First-principles data

Q: What does r2SCAN + SOC give for holes in elpasolite Cs2NaBiF6 in Fm-3m (remark: The holes are so heavy that they may hop rather than move in bands, which the calculation assumes)?
A: The Seebeck coefficient at 900 K and a carrier concentration of 1e+18 cm⁻³ is 833 uV/K, the Seebeck coefficient at 900 K and a carrier concentration of 1e+19 cm⁻³ is 634 uV/K, the Seebeck coefficient at 900 K and a carrier concentration of 1e+20 cm⁻³ is 436 uV/K and the Seebeck coefficient at 900 K and a carrier concentration of 1e+21 cm⁻³ is 232 uV/K.